Simulation summary

| crystal | space group | system | theory | remark | formation energy [eV] |
|---|---|---|---|---|---|
| CoMnTi2 | Fm-3m, #225 | neutral Mn_Co, 32-atom supercell, referenced to the pure elements | RPBE | doubtful: it includes the strain energy of another functional's geometry | 0.28 |
| ordered Ga0.5Al0.5P | R3m, #160 | neutral Ga_P (next to 1 Al and 3 Ga), 28-atom supercell, referenced to the pure elements | DFT-PBE | doubtful: it includes the strain energy of another functional's geometry | 3.18 |
| SrSi2 (strontium disilicide) | P4132, #213 | neutral B_i, 24-atom cell, Sr-rich growth conditions | DFT (LDA) | doubtful: it includes the strain energy of another functional's geometry | 1.87 |
| SnHfSi2O8 | I-4m2, #119 | neutral V_Si (site 2 of 2), 36-atom supercell, referenced to the pure elements | RPBE | doubtful: it includes the strain energy of another functional's geometry | 12.98 |
| ordered Mg0.375Zn0.625O | Amm2, #38 | neutral V_Mg (site 2 of 2), 32-atom supercell, referenced to the pure elements | MACE-MPA-0+D3(BJ) (machine-learned potential) | - | 7.25 |
| SiGe | P3m1 | neutral Si vacancy (site 3 of 4), 32-atom cell, Ge-rich | PET-OMat-S (machine-learned potential) | - | 2.63 |
| BaGa4Se7 | Pc | neutral Ga vacancy (site 1 of 4), 24-atom cell, from the pure elements | PBEsol+D3 | doubtful: it includes the strain energy of another functional's geometry | 3.19 |
| CdZn4Se5 | Cm | neutral Cd-on-Zn antisite (site 2 of 4), 30-atom cell, from the pure elements | PBE+D3(BJ) | doubtful: it includes the strain energy of another functional's geometry | 0.35 |
| Pb2TiSnO6 | Amm2 | neutral O vacancy (site 4 of 5), 30-atom cell, from the pure elements | MS2 | doubtful: it includes the strain energy of another functional's geometry | 3.70 |
| V2CoNiSi2 | R3m | neutral Ni vacancy, 24-atom cell, from the pure elements | DFT-PBEsol | - | 1.36 |
| wurtzite CdSe | P63mc | neutral Cd vacancy, 36-atom cell, Cd-rich | MACE-MPA-0 (machine-learned potential) | - | 1.96 |
| beta-potassium bismuth sulfide | - | neutral Cu_i, 28-atom supercell, referenced to the pure elements | DFT-r2SCAN | - | 1.92 |
| Ga2AsBi | P-4m2, #115 | neutral V_As, 32-atom supercell, referenced to the pure elements | DFT-PBE | - | 2.48 |
| spinel cadmium indate | - | neutral V_In, 28-atom supercell, referenced to the pure elements | SevenNet-0+D3(BJ) (machine-learned potential) | - | 8.44 |
| ordered Mg0.5Cd0.5SnO3 | R3, #146 | neutral Cd_Mg, 40-atom supercell, referenced to the pure elements | DFT-r2SCAN | doubtful | 3.59 |
| ordered Hg0.5Zn0.5Te | P63mc, #186 | neutral Zn_Hg, 32-atom supercell, referenced to the pure elements | r2SCAN+SOC | doubtful: it includes the strain energy of another functional's geometry | -0.67 |